Simulation summary

* WTiSi2 [P-6m2], (010) surface, 4.5 Å film: PET-OMAD-S (machine-learned potential) surface formation energy 2.22 J/m2
* fluorite-type cobalt disilicide(111) slab, film 15.5 angstroms in thickness: GGA-PBE surface formation energy 1.42 J/m2
* Cr2CO [P-6m2], (11-20) surface, 6.8 Å film: PET-MAD-S 1.6 (machine-learned potential) surface formation energy 2.41 J/m2
* tetragonal thorium oxysulfide (ThOS) [P4/nmm], (100) face, film 7.9 angstroms in thickness: PET-MAD-S 1.6 (machine-learned potential) surface formation energy 1.15 J/m2
* monoclinic sodium hydroxide(010) slab [P2_1/m], film 8.4 angstroms in thickness: GGA-PBEsol surface formation energy 0.42 J/m2
* orthorhombic titanium dioxide (TiO2) [Pnma], (010) face, film 5.7 angstroms in thickness: RPBE (remark: doubtful: it includes the strain energy of another functional's geometry) surface formation energy 0.11 J/m2 [experimental value: TiO2 (rutile, P42/mnm): mean surface energy = 2.2 J/m² (calorimetry)]
* rhombohedral In5N2P3(11-20) slab [R3m], film 5.8 angstroms in thickness: MACE-MPA-0 (machine-learned potential) surface formation energy 0.55 J/m2
* orthorhombic cesium lead bromide(010) slab, film 9.1 angstroms in thickness: SevenNet-0 (machine-learned potential) surface formation energy 0.12 J/m2
* tetragonal Ru-Cu-Al compound RuCuAl4(100) slab [I422], film 5.9 angstroms in thickness: GGA-PBEsol surface formation energy 1.87 J/m2
* α-quartz SiO2 [P3121], (10-10) surface, 15.9 Å film: MACE-MPA-0 (machine-learned potential) surface formation energy 2.23 J/m2 [experimental value: surface energy = 1.03 J/m² (quartz, single crystal, (10-10) face, fracture surface energy)]
* cubic titanium disulfide(001) slab [Fd-3m], film 4.9 angstroms in thickness: GGA-PBE surface formation energy 0.33 J/m2
* MgCu2O3 [Pmmn], (100) surface, 6.0 Å film: GGA-PBEsol surface formation energy 1.02 J/m2